DFT results

Hf-Ru-Fe-Ga compound HfRuFeGa in No. 216, Hf(Ru)×, 32-atom supercell
functional: DFT-r2SCAN
remark: doubtful
mean outward displacement of first-shell atoms from the defect site: 0.136 Å
displacement d_max of the most displaced host atom: 0.152 Å

Ti-Mn-Pt compound Ti3MnPt12 in No. 123, v(Ti)× (site 1 of 2), 32-atom supercell
functional: DFT-PBEsol
mean outward displacement of first-shell atoms from the defect site: -0.013 Å
displacement d_max of the most displaced host atom: 0.161 Å

Sn3PtS5Te3 in No. 8, v(S)× (site 5 of 5), 24-atom supercell
functional: rVV10
mean outward displacement of first-shell atoms from the defect site: 0.023 Å
displacement d_max of the most displaced host atom: 1.550 Å

Mg-Rh-Ga compound MgRh2Ga4 in No. 136, v(Rh)×, 28-atom supercell
functional: DFT-r2SCAN
mean outward displacement of first-shell atoms from the defect site: -0.016 Å
displacement d_max of the most displaced host atom: 0.277 Å

InGa6P3As4 in No. 1, v(Ga)× (site 3 of 6), 28-atom supercell
functional: DFT-r2SCAN
mean outward displacement of first-shell atoms from the defect site: -0.196 Å
displacement d_max of the most displaced host atom: 0.317 Å

Fe-Pt-Ni compound FePt3Ni12 in No. 139, v(Ni)× (next to 2 Fe, 8 Ni and 2 Pt), 32-atom supercell
functional: DFT-r2SCAN
mean outward displacement of first-shell atoms from the defect site: -0.025 Å
displacement d_max of the most displaced host atom: 0.072 Å

LaNiSb2 (lanthanum nickel antimonide) in No. 129, Sb(Ni)×, 32-atom supercell
functional: DFT-r2SCAN
mean outward displacement of first-shell atoms from the defect site: 0.356 Å
displacement d_max of the most displaced host atom: 0.384 Å

LuIr3B2 in P6/mmm, neutral B vacancy, 36-atom cell
functional: DFT-r2SCAN
mean outward displacement of first-shell atoms from the defect site: 0.069 Å
displacement d_max of the most displaced host atom: 0.196 Å

Mg-In-Bi compound MgInBi in No. 62, Bi(In)×, 24-atom supercell
functional: DFT-r2SCAN
mean outward displacement of first-shell atoms from the defect site: -0.003 Å
displacement d_max of the most displaced host atom: 0.187 Å

YSc4AlN6 (yttrium scandium aluminum nitride) in No. 12, v(Sc)× (site 2 of 2), 36-atom supercell
functional: DFT-r2SCAN
mean outward displacement of first-shell atoms from the defect site: 0.133 Å
displacement d_max of the most displaced host atom: 0.462 Å

CuC3NH4I, neutral N-on-C antisite (next to 1 H) in a sheet, 40-atom cell
functional: DFT-r2SCAN
remark: doubtful: a label or description may not fit the structure that was computed
mean outward displacement of first-shell atoms from the defect site: -0.127 Å

Ga3Al3P4As2 in No. 156, v(Al)× (site 3 of 3), 48-atom supercell
functional: DFT-r2SCAN
mean outward displacement of first-shell atoms from the defect site: -0.076 Å
displacement d_max of the most displaced host atom: 0.114 Å

AgH2SO5 in No. 2, v(Ag)× (site 1 of 2), 36-atom supercell
functional: DFT-r2SCAN
mean outward displacement of first-shell atoms from the defect site: 0.069 Å
displacement d_max of the most displaced host atom: 1.111 Å

La4PoTe3 in No. 221, v(La)× (next to 6 Te), 32-atom supercell
functional: DFT-r2SCAN
mean outward displacement of first-shell atoms from the defect site: -0.034 Å
displacement d_max of the most displaced host atom: 0.034 Å

Ir-Rh-In compound Ir3RhIn4 in No. 139, v(Ir)× (14-fold site), 32-atom supercell
functional: DFT-r2SCAN
mean outward displacement of first-shell atoms from the defect site: -0.035 Å
displacement d_max of the most displaced host atom: 0.078 Å

Ba-Pt-Ga compound BaPtGa3 in No. 107, Ga(Pt)×, 25-atom supercell
functional: DFT-r2SCAN
mean outward displacement of first-shell atoms from the defect site: 0.076 Å
displacement d_max of the most displaced host atom: 0.165 Å

Al3PAs2 in No. 5, v(Al)× (site 3 of 3), 48-atom supercell
functional: DFT-r2SCAN
mean outward displacement of first-shell atoms from the defect site: -0.146 Å
displacement d_max of the most displaced host atom: 0.239 Å

Mn-Rh-Au-Ga compound MnRh4AuGa2 in No. 123, v(Mn)×, 32-atom supercell
functional: DFT-PBEsol
mean outward displacement of first-shell atoms from the defect site: -0.001 Å
displacement d_max of the most displaced host atom: 0.063 Å

LaVNiP2 in I-4m2, neutral P vacancy, 25-atom cell
functional: DFT-PBEsol
mean outward displacement of first-shell atoms from the defect site: -0.103 Å
displacement d_max of the most displaced host atom: 0.336 Å

Pt5SnSb (platinum tin antimonide) in No. 123, v(Sb)×, 28-atom supercell
functional: DFT-r2SCAN
mean outward displacement of first-shell atoms from the defect site: -0.070 Å
displacement d_max of the most displaced host atom: 0.070 Å

SnSSe in No. 5, v(Sn)×, 36-atom supercell
functional: DFT-PBEsol
mean outward displacement of first-shell atoms from the defect site: -0.780 Å
displacement d_max of the most displaced host atom: 1.103 Å

CsKO (cesium potassium oxide) in No. 12, v(K)×, 36-atom supercell
functional: DFT-PBEsol
mean outward displacement of first-shell atoms from the defect site: 0.399 Å
displacement d_max of the most displaced host atom: 0.440 Å

Al7PSb6 in No. 119, P(Al)× (site 1 of 4), 28-atom supercell
functional: DFT-PBEsol
mean outward displacement of first-shell atoms from the defect site: 0.036 Å
displacement d_max of the most displaced host atom: 0.037 Å

ZrMoSeTe3 in P3m1, neutral Te vacancy (site 3 of 3), 24-atom cell
functional: r2SCAN+rVV10
mean outward displacement of first-shell atoms from the defect site: 0.264 Å
displacement d_max of the most displaced host atom: 0.647 Å

Li2CuAs (lithium copper arsenide) in No. 164, v(Li)× (site 2 of 2), 32-atom supercell
functional: DFT-PBEsol
mean outward displacement of first-shell atoms from the defect site: -0.105 Å
displacement d_max of the most displaced host atom: 0.378 Å

In6N2P3Sb in No. 6, v(N)× (site 2 of 2), 24-atom supercell
functional: DFT-r2SCAN
mean outward displacement of first-shell atoms from the defect site: 0.098 Å
displacement d_max of the most displaced host atom: 0.600 Å

Zr4RuPd in P4/mmm, neutral Pd vacancy, 24-atom cell
functional: DFT-r2SCAN
mean outward displacement of first-shell atoms from the defect site: -0.037 Å
displacement d_max of the most displaced host atom: 0.044 Å

Sr-Ag-Ga compound Sr2AgGa in No. 123, Ag(Ga)×, 32-atom supercell
functional: DFT-r2SCAN
mean outward displacement of first-shell atoms from the defect site: 0.013 Å
displacement d_max of the most displaced host atom: 0.025 Å

Pd6Ag2Ge in P-62m, neutral Ge-on-Ag antisite, 27-atom cell
functional: DFT-r2SCAN
mean outward displacement of first-shell atoms from the defect site: -0.065 Å
displacement d_max of the most displaced host atom: 0.135 Å

Bi2OS2 in No. 36, v(S)× (9-fold site), 30-atom supercell
functional: DFT-r2SCAN
mean outward displacement of first-shell atoms from the defect site: -0.026 Å
displacement d_max of the most displaced host atom: 0.442 Å

Na2HgBr4 (sodium mercury bromide) in No. 65, Hg(Na)×, 28-atom supercell
functional: DFT-r2SCAN
mean outward displacement of first-shell atoms from the defect site: 0.105 Å
displacement d_max of the most displaced host atom: 0.119 Å

Co6ZrSi4 (cobalt zirconium silicide) in No. 187, Si(Co)× (12-fold site), 33-atom supercell
functional: DFT-r2SCAN
mean outward displacement of first-shell atoms from the defect site: 0.015 Å
displacement d_max of the most displaced host atom: 0.129 Å